Simulation summary

rev-vdW-DF2 run on MoOF* → MoF* + O* on Mo(111) (remark: this method missed its lab check) finished: ETS − EIS, with the adsorbed reactant as initial state = 0.81 eV
HSE06-D3(BJ)//r²SCAN+rVV10 run on H/Si(111) at a coverage of one H on each first-layer Si, reaction Si-H* + BCl3 → Si-BCl2* + HCl (ligand exchange on a hydrogen-ended surface), 1.15 nm² supercell (remark: its k-points omit Γ, so the gap may be too wide) finished: lowest unoccupied eigenvalue of the final-state slab (E_vac = 0, any gas-phase product removed) = -3.56 eV
r²SCAN+rVV10 run on 5-atom W cluster on TiN(111) terminated by a complete O layer at the positions of the next N layer, best structure from the search, no reaction with the substrate (remark: this method missed its lab check; an idealized termination) finished: Eb = [n E_adatom/slab − E_cluster/slab − (n − 1) E_slab]/n = 1.26 eV, dissociation energy for loss of one atom as an isolated adatom = 2.04 eV, energy per atom above the bulk-metal reference = 3.22 eV, energy released per atom on forming the adsorbed cluster from free gas-phase atoms (positive if exothermic) = 5.13 eV
RPBE//rev-vdW-DF2 run on CH3CH2OH* → CH3CHOH* + H* on Co(0001) (remark: not checked against measurements) finished: reaction energy for separately adsorbed reactants and products = 0.51 eV
r²SCAN+rVV10 with HSE06 band edges run on h-BN, chlorine atom occupying a nitrogen lattice site (remark: a charge may not be stable) finished: E_ZPL (electron capture, initial charge +1) = 3.40 eV, relaxation energy for electron capture in charge state +1 = 1.60 eV, mean phonon energy of the q → q − 1 electron-capture transition with q = +1 = 61 meV, HR factor S, lower limit (e⁻ capture, charge state +1) = 26.3, classical ΔEb for nonradiative electron capture at charge +1 = 0.50 eV, spectral width of the emission at T = 300 K (e⁻ capture, initial q = +1) = 0.81 eV
optB88-vdW//r²SCAN+rVV10 run on a-HfO2 with a surface OH coverage of 6.7 per nm², reaction O-H* + BuCCH → O-(BuCCH·H)* (BuCCH = 1-hexyne), 1.19 nm² supercell (remark: r2SCAN+rVV10 missed its lab check on barriers; a lower path may exist; one patch of a glass that a learned potential made) finished: surface reaction barrier starting from the adsorbed state = 1.64 eV, ETS relative to the separated reactants = 0.56 eV
optB88-vdW//rev-vdW-DF2 run on NiI2* → NiI* + I* on Ni(111) (remark: this method puts whole depositions too far uphill) finished: reaction energy for separately adsorbed reactants and products = 0.24 eV
HSE06 (relaxed in HSE06) run on interstitial O2 in amorphous InGaZnO_x (In:Ga:Zn = 3:1:2), site: beside a void, form at q = 0: triplet O2, metal bonds: none on either O, EC − EF = 0 eV, reference: O2(g) (remark: a learned potential made the glass; not checked against measurements, and a related check on crystals missed; without dispersion; one site in one model; includes a lasting rearrangement of the glass) finished: energy required to form the defect in charge state -1 = 0.47 eV, energy required to form the defect in charge state -2 = 0.17 eV
transition-state theory on r²SCAN-D4//PBE0-D3(BJ) run on the gas-phase reaction Ga(iPr)3 → GaH(iPr)2 + propene (remark: not checked against measurements) finished: log10(k∞/s⁻¹) at 200 °C = -0.3, log10(k∞/s⁻¹) at 300 °C = 2.1, log10(k∞/s⁻¹) at 400 °C = 3.8
harmonic transition-state theory on rev-vdW-DF2 run on the reaction cyclo[C(C(C)(CH3))CHCHC(C)CHCH]* + O* → cyclo[C(C(C)(CH3))CHCC(C)CHCH]* + OH* on Ru(10-11) (remark: this method missed its lab check on barriers) finished: base-10 logarithm of the per-site forward rate constant in s⁻¹ at 200 °C and unit coverages = -3.3, base-10 logarithm of the per-site forward rate constant in s⁻¹ at 300 °C and unit coverages = -0.5, base-10 logarithm of the per-site forward rate constant in s⁻¹ at 400 °C and unit coverages = 1.6, log10 of the reverse rate coefficient in s⁻¹ per surface site at 300 °C, for unit coverages of the reacting species = 5.2
r²SCAN run on oxygen vacancy after NH addition in the near-interface region of an all-amorphous SiO2-on-InGaZnO4 stack (model #2), d_int = 1.3 Å (in a-InGaZnO4, from interface #2) (remark: one site in one model; a lower structure may be missing; not checked against measurements) finished: NH binding energy Eb (vs. free radical, positive = bound, EF at a-InGaZnO4 midgap) = 2.09 eV, binding energy with respect to the gas-phase NH radical (positive when bound) for EF at the conduction band edge of amorphous InGaZnO4 = 3.60 eV
CCSD(T)//ωB97X-D3(BJ) run on reaction WCl3Br(g) + e⁻ → WCl2Br(g) + Cl⁻(g) (remark: not checked against measurements) finished: minimum energy thermochemically required for the reaction at 0 K = 0.23 eV
r²SCAN+rVV10 run on H-covered Si0.75Ge0.25(001)-2×1, strained to the lattice of Si (−1.0%), reaction H* + H* → H2(g) (recombinative desorption) at the two atoms of one dimer (Si-H and Si-H), 2.36 nm² cell (remark: not checked against measurements; one random arrangement of the alloy) finished: energy change of reaction, final state = separated products = 2.18 eV, reaction energy with products still adsorbed = 2.14 eV, desorption energy of the volatile product = 0.05 eV
r²SCAN + a Boltzmann size-effect model run on CaAg in Cmcm, #63, single-crystalline, (110) top surface, I ∥ [001], specularity parameter p = 0 at all surfaces (remark: not checked against measurements; its bulk resistivity comes from a calculation that missed its lab check) finished: 295 K resistivity of a 5 nm-thick film = 13.2 uOhm cm, 295 K resistivity of a 10 nm-thick film = 10.5 uOhm cm, 295 K resistivity of a 20 nm-thick film = 9.05 uOhm cm
r²SCAN run on alpha-CaF2, interstitial nickel (remark: the guest may have taken a host atom's site) finished: shortest Ni–F bond length, q = -1 = 1.91 angstrom
scalar-relativistic r²SCAN run on neutral Cu atom interacting with a neutral Lu atom in vacuum, most stable electronic state found finished: energy spacing of the two most stable electronic configurations identified at an interatomic distance of 1 Å = 0.94 eV, energy spacing of the two most stable electronic configurations identified at an interatomic distance of 1.1 Å = 0.84 eV, energy spacing of the two most stable electronic configurations identified at an interatomic distance of 1.2 Å = 0.66 eV, energy spacing of the two most stable electronic configurations identified at an interatomic distance of 1.3 Å = 0.46 eV, energy spacing of the two most stable electronic configurations identified at an interatomic distance of 1.4 Å = 0.26 eV, energy spacing of the two most stable electronic configurations identified at an interatomic distance of 1.5 Å = 0.06 eV
HISS run on Si dangling bond (backed by three N) near the interface of SiO2 on Si3N4, d_int = 6.8 Å (in a-Si3N4, from interface #1) (remark: one site in one model; a nearby site is lower; a lower state of another sort isn't counted; the same calculation in HSE06 missed its lab check) finished: U_eff = E(q+1) + E(q−1) − 2E(q) at q = 0 = -0.24 eV
LAK on r²SCAN geometries run on amorphous Ga-Zn oxide (Ga:Zn = 2:1), O atom (bonded to 2 Ga and 2 Zn; 3.94 Å from the defect) at interstitial H (charge -1; as H on metal; nearest metals Ga at 1.6 Å, Ga at 2.1 Å, Ga at 2.9 Å, Zn at 3.1 Å and Zn at 3.2 Å) (remark: such values missed their lab check; a learned potential made the glass; usually not the lowest form at this charge; includes a lasting rearrangement of the glass) finished: oxygen-17 quadrupolar coupling C_Q = -3.80 MHz
transition-state theory on PBE0-D3(BJ) run on the gas-phase reaction Y(dmap)3 + H2O → Y(OH)(dmap)2 + Hdmap, dmap: 1-dimethylamino-2-propoxo (remark: not checked against measurements; the saddle lies below the separated products; the reactants first form a complex; the barrier from the reactants' complex may be much higher) finished: log10(k_obs/s⁻¹) under pseudo-first-order conditions, 100 Pa co-reactant, 200 °C = 5.6, log10(k_obs/s⁻¹) under pseudo-first-order conditions, 100 Pa co-reactant, 300 °C = 6.4, log10(k_obs/s⁻¹) under pseudo-first-order conditions, 100 Pa co-reactant, 400 °C = 5.8
transition-state theory on r²SCAN+rVV10 run on amorphous hydrogenated silicon carbonitride (a-SiCN:H) containing 39 at.% hydrogen (Si36N22C28H54 model), reaction Si-H + H2O → Si-OH + H2 of one molecule with one Si-H bond, scissile bond 1.5 Å, one site picked for a low-lying TS, Si reaction center bound to 1 H, 1 N and 2 C, departing H bound to 1 Si (remark: not checked against measurements; the glass is a bond-switching model; no tunnelling or back reaction) finished: decadic logarithm of the kinetic prefactor in s⁻¹ with the zero-point vibrational term at 900 °C = 11.6
HSE06 on r²SCAN+rVV10 geometries run on Be in place of Al at the 180° domain wall on (10-10) in wurtzite AlN, the zigzag inversion boundary IDB*, charge -1, one defect per 185 Å² of wall, wall moving held flat (remark: not checked against measurements) finished: DW migration barrier, defect-free, same wall area = 5.947 eV
HSE06 on r²SCAN geometries run on amorphous oxide with a metal composition of In:Ga:Zn = 2:1:1, O atom (bonded to 3 In and 1 Zn; 3.46 Å from the defect) at an O vacancy (charge 0; the missing O was bonded to 1 In and 2 Ga; nearest metals In at 1.5 Å, Ga at 1.7 Å, Ga at 2.8 Å, Zn at 3.2 Å and Zn at 3.3 Å) (remark: such values missed their lab check; a learned potential made the glass) finished: oxygen-17 quadrupolar coupling C_Q = 1.13 MHz
r²SCAN run on a-In2O3, O atom (bonded to 4 In at 2.12 to 2.42 Å), quenched, defect-free, sample ID 3 (remark: such values missed their lab check; a learned potential made the glass; the sign means little, as η is near 1) finished: oxygen-17 quadrupolar coupling C_Q = -2.17 MHz, quadrupole asymmetry parameter η = 0.97
r²SCAN run on amorphous In-Ga oxide (In:Ga = 2:1), O atom (bonded to 2 In and 1 Ga; 3.22 Å from the defect) at interstitial H (charge -1; as H on metal; nearest metals In at 1.9 Å, In at 2.0 Å, In at 2.4 Å, Ga at 2.7 Å and Ga at 3.2 Å) (remark: such values missed their lab check; a learned potential made the glass; usually not the lowest form at this charge) finished: oxygen-17 quadrupolar coupling C_Q = 3.36 MHz, quadrupole asymmetry parameter η = 0.47
a collision-limit estimate on ωB97M-V//PBE0-D3(BJ) run on gas-phase reaction GeMe3(OH) → GeMe2(OH) + Me (remark: not checked against measurements) finished: log10 of the upper limit to the high-pressure-limit rate constant (s⁻¹) at 200 °C = -18.2, log10 of the upper limit to the high-pressure-limit rate constant (s⁻¹) at 300 °C = -11.8, log10 of the upper limit to the high-pressure-limit rate constant (s⁻¹) at 400 °C = -7.3
LAK on r²SCAN geometries run on a-InGaZnO4, H atom (of a hydroxyl; nearest O at 0.970 and 2.50 Å; its O has Zn at 1.96 Å (which has 4 O), Ga at 2.08 Å (5 O), Zn at 2.31 Å (5 O)) at interstitial H (charge -1; as a hydroxyl; nearest metals Zn at 2.4 Å, Ga at 2.4 Å, Zn at 2.7 Å, In at 3.1 Å and In at 3.3 Å) (remark: such values missed their lab check, which had only other elements; a learned potential made the glass; metals trap two of the electrons, and in HSE06 such forms are almost never as stable as charge +1; includes a lasting rearrangement of the glass) finished: C_Q (e²qQ/h) of ²H = 0.292 MHz, quadrupole asymmetry parameter η = 0.01
rev-vdW-DF2//r²SCAN+rVV10 run on otherwise adsorbate-free Si(001)-(2×1) slab containing rebonded SB steps, reaction Cl* + H* → HCl(g) (recombinative desorption) at two neighbouring rebonded atoms at a step's foot (Ge-Cl and Ge-H), 4.73 nm² surface cell (remark: not checked against measurements; a structure isn't fully relaxed; the steps were kept buckled, though a level form with spins is lower in some methods) finished: energy change of reaction, final state = separated products = 1.79 eV
r²SCAN run on SiGe (F-43m) at a substitutional In doping level of 8.7×10²⁰ cm⁻³ (Ge-site dopant fraction x = 3.7%), chemically ordered alloy, periodic neutral impurities, r2SCAN lattice of the undoped host (remark: not checked against measurements) finished: mean lattice strain Δa/a on cell relaxation = 0.315 %, solute lattice expansion coefficient (linear strain per solute number density) = 3.63 Å3, calculated energy gap change attributable purely to doping-induced lattice strain = 0.015 eV
optB88-vdW//rev-vdW-DF2 run on reaction Mo((CH3)3CN)2(N(CH3)2)2(g) + 2 SiHCl3(g) + 3 H2(g) → MoSi2(s) + 2 CH3C(CH2)CH3(g) + 2 CH3NCH2(g) + 6 HCl(g) + 2 NH3(g) (remark: this method missed its lab check, putting depositions too far uphill) finished: electronic contribution to the reaction energy = 6.13 eV, thermodynamic driving force as ΔG of reaction at 200 °C, each gas at 1 bar = 1.55 eV, thermodynamic driving force as ΔG of reaction at 300 °C, each gas at 1 bar = 0.63 eV, thermodynamic driving force as ΔG of reaction at 400 °C, each gas at 1 bar = -0.28 eV
transition-state theory on r²SCAN+rVV10 with PBEsol's prefactor run on a single Ru adatom at a B step (with a triangular microfacet) of Rh(111) (remark: this method missed its lab check on barriers; the adatom is metastable, as it's lower once it enters or rearranges the surface; functionals disagree on its spin; the slab's magnetism may be an artefact) finished: intralayer hop rate per path on the terrace, 25 °C = 1.6e+09 s⁻¹, intralayer hop rate per path on the terrace, 100 °C = 6.9e+09 s⁻¹, intralayer hop rate per path on the terrace, 250 °C = 3.8e+10 s⁻¹, intralayer hop rate per path on the terrace, 400 °C = 9.8e+10 s⁻¹
PBEsol ΔSCF on r²SCAN+rVV10 geometries run on bare, unpassivated (001) surface of the monoclinic polymorph of ZrO2, surface O atom (bonded to 3 Zr; 1.7 Å below the surface's top heavy atom; one of 4 alike) (remark: its lab check passed, but had no case like this; the surface is metastable, as it has a lower form) finished: vacuum-referenced O 1s core-level binding energy calibrated against one experimental peak = 536.11 eV, binding energy offset of the oxygen 1s photoemission peak from the substrate's own peak = 0.29 eV
r²SCAN run on amorphous oxide with a metal composition of In:Ga:Zn = 2:1:2, Ga atom (bonded to 4 O; 3.69 Å from the defect) at an O vacancy holding two H (charge 0; as two H on metals; the missing O was bonded to 1 In, 1 Ga and 2 Zn; nearest metals Zn at 2.0 Å, Zn at 2.0 Å, Ga at 2.5 Å, In at 2.8 Å and Zn at 3.1 Å) (remark: not checked against measurements; a learned potential made the glass; includes a lasting rearrangement of the glass; with the core hole its sign may differ) finished: Ga 1s binding energy shift in the initial-state approximation, relative to the Ga mean in the pristine film = 0.00 eV, Ga 1s binding energy shift without final-state effects, relative to the same atom in the absence of the defect = -0.12 eV